With r2SCAN, we obtain for BiInO3 (Pna21) an RMS atomic displacement (O, a axis, 298 K) of 0.092 Å, an rms vibrational amplitude of O in the b direction at 298 K of 0.088 Å and an O c-axis RMS displacement at 298 K of 0.093 Å.
With HSE06 with spin–orbit coupling, we obtain for chalcopyrite AgInS2 (I-42d) an a-axis Seebeck coefficient α_a (undoped, T = 900 K) of -590 μV K⁻¹ and an undoped thermopower at 900 K with ∇T along c of -593 μV K⁻¹.
Calculations on tetragonal HfCuSiAs (P4/nmm) with PBEsol with spin–orbit coupling yield a temperature coefficient of resistivity at 300 K of 0.39 % per K, a ρ(77 K) of 2.0 micro-ohm cm, a resistivity of a 8 nm nanowire along the most favorable of the three axes at 300 K of 47 micro-ohm cm, an electronic mean free path λ at T = 300 K weighted by contribution to the current of 17 nm, a Drude relaxation time at 300 K of 24 fs and a κ_e (Wiedemann–Franz, 300 K) of 41 W/(m·K).
Calculations on CaSn3S4 (Pm) with r2SCAN yield a powder d_eff of 157 pm/V, a maximum second-order NLO coefficient d for co-polarized fundamental and SH waves of 343 pm/V and a nonlinear optical Miller delta δ_M of 0.081 pm/V.
Calculations on free holes in monoclinic Pb2As3O6Br (P2_1/m) with r2SCAN with spin–orbit coupling yield a maximum PF/τ at 300 K of 6.6 ×10¹⁰ W/(m K² s), a maximum PF/τ at 600 K of 8.5 ×10¹⁰ W/(m K² s) and a maximum PF/τ at 900 K of 11 ×10¹⁰ W/(m K² s).
With HSE06 with spin–orbit coupling, we obtain for conduction electrons in monoclinic SrSnSiS4 (P2_1/m) a Seebeck coefficient (1e+18 cm⁻³ doping, 900 K) of -675 μV K⁻¹, a Seebeck coefficient (1e+19 cm⁻³ doping, 900 K) of -477 μV K⁻¹, a Seebeck coefficient (1e+20 cm⁻³ doping, 900 K) of -278 μV K⁻¹ and a Seebeck coefficient (1e+21 cm⁻³ doping, 900 K) of -83 μV K⁻¹.
With r2SCAN, we obtain for cubic Fe2HfGe (Fm-3m) a root-mean-square displacement of Fe along one axis at 298 K of 0.057 Å, a root-mean-square displacement of Hf along one axis at 298 K of 0.051 Å and a root-mean-square displacement of Ge along one axis at 298 K of 0.060 Å.
With r2SCAN, we obtain for chekhovichite (Bi2Te2O5(TeO3)2) a static dielectric constant κ of 27.
With r2SCAN with spin–orbit coupling, we obtain for free holes in hexagonal CsPb(CO3)F (P-6m2) a maximum PF/τ at 300 K of 9.7 ×10¹⁰ W/(m K² s), a maximum PF/τ at 600 K of 25 ×10¹⁰ W/(m K² s) and a maximum PF/τ at 900 K of 37 ×10¹⁰ W/(m K² s).
Calculations on W2TeSe3 (P3m1) with r2SCAN and r2SCAN+rVV10 yield a highest linear electro-optical (Pockels) coefficient of 2.44 pm/V, a maximum electro-optic figure of merit n³r of 43.3 pm/V and a maximum n³r/ε with ε along the applied field of 6.32 pm/V.
With r2SCAN, we obtain for CsCl-type LuCd an EPC constant λ of 0.29, a share of the total EPC constant due to the three lowest-frequency phonon branches of 48 %, a superconducting critical temperature T_c of 0.00 K, a superconducting critical temperature T_c (anisotropic calculation) of 0.00 K, a phonon-enhanced Sommerfeld coefficient of 3.6 mJ/(K² mol of formula units) and a DOS at E_F summed over both spin channels of 0.59 per eV per atom.
Calculations on tetragonal CuAl5Se8 (P-42m) with r2SCAN yield a root-mean-square displacement of Cu along one axis at 0 K of 0.055 Å, a root-mean-square displacement of Al along one axis at 0 K of 0.053 Å and a root-mean-square displacement of Se along one axis at 0 K of 0.044 Å.